Computed values

Tris(tert-butoxy)(hydroxy)silane adsorbed on a full inhibitor layer of butanethiol (bound by BuSH → C4H9S* + ½ H2; 5.7 per nm²) on clean Ru(0001) (in-plane cell area 1.57 nm²) was studied in transition-state theory on r2SCAN+rVV10 (remark: not checked against measurements; with estimated vibrations), where its common logarithm of k_des in s⁻¹ for the molecularly adsorbed species leaving intact at 150 °C equals 12.1. Within transition-state theory on optB88-vdW//r2SCAN+rVV10, tricarbonyl(trimethylenemethane)ruthenium adsorbed on a full inhibitor layer of p-toluidine (bound by toluidine → C7H8N* + ½ H2; 4.0 per nm²) on bare Cu(111) (1.48 nm² cell) (remark: not checked against measurements; with estimated vibrations) is found to have a common logarithm of k_des in s⁻¹ for the molecularly adsorbed species leaving intact at 150 °C of 12.2. Within transition-state theory on ωB97M-V//r2SCAN+rVV10, MoO2Cl2 adsorbed on a full inhibitor layer of (dimethylamino)dimethyl(octyl)silane (bound by SiMe2(nOct)(NMe2) + H* → SiC10H23* + C2H7N; 2.8 per nm²), less one molecule per cell, on amorphous SiO2 with 4.1 OH per nm² (1.45 nm² cell) (remark: not checked against measurements; one patch of a glass that a learned potential made; the reference layer relaxed to a lower form; the slab has a lower form; with estimated vibrations) is found to have a common logarithm of k_des in s⁻¹ for the molecularly adsorbed species leaving intact at 250 °C of 11.7. Within transition-state theory on optB88-vdW//r2SCAN+rVV10, tetrakis(dimethylamido)hafnium adsorbed on a full inhibitor layer of 3-hexyne (bound by hexyne + H* → C6H11*; 3.1 per nm²) on O-terminated TiN(111) with 1 ML O on the sites of the next N layer and H on 1/3 of the O atoms (in-plane cell area 1.62 nm²) (remark: not checked against measurements; with estimated vibrations) is found to have a common logarithm of k_des in s⁻¹ for the molecularly adsorbed species leaving intact at 150 °C of 9.7, a common logarithm of k_des in s⁻¹ for the molecularly adsorbed species leaving intact at 250 °C of 11.5 and a common logarithm of k_des in s⁻¹ for the molecularly adsorbed species leaving intact at 350 °C of 12.7. Within transition-state theory on r2SCAN+rVV10, tricarbonyl(trimethylenemethane)ruthenium adsorbed on chlorinated monoclinic HfO2(-111), with 2.3 terminal Cl and 6.9 bridging Cl per nm² (1.31 nm² cell) (remark: not checked against measurements; includes the strain of a crowded layer) is found to have a common logarithm of k_des in s⁻¹ for the molecularly adsorbed species leaving intact at 150 °C of 12.1. Si2Cl6 adsorbed on a full inhibitor layer of butanethiol (bound by BuSH → C4H9S* + ½ H2; 6.1 per nm²), less one molecule per cell, on clean W(110) (in-plane cell area 1.48 nm²) was studied in transition-state theory on optB88-vdW//r2SCAN+rVV10 (remark: not checked against measurements; the reference layer relaxed to a lower form; with estimated vibrations), where its common logarithm of k_des in s⁻¹ for the molecularly adsorbed species leaving intact at 250 °C equals 11.1, its common logarithm of k_des in s⁻¹ for the molecularly adsorbed species leaving intact at 400 °C equals 12.4 and its common logarithm of k_des in s⁻¹ for the molecularly adsorbed species leaving intact at 550 °C equals 13.2. MoCl5 adsorbed on a full inhibitor layer of butyltrihydroxysilane (bound by Si(nBu)(OH)3 + NH2* → SiC4H11O3* + NH3; 3.4 per nm²) on a-Si3N4 slab terminated by NH2 (4.3 nm⁻²) and NH (4.3 nm⁻²) (in-plane cell area 1.16 nm²) was studied in transition-state theory on r2SCAN+rVV10 (remark: not checked against measurements; its electronic state is in doubt; one patch of a glass that a learned potential made; the slab has a lower form; with estimated vibrations), where its common logarithm of k_des in s⁻¹ for the molecularly adsorbed species leaving intact at 250 °C equals 12.3.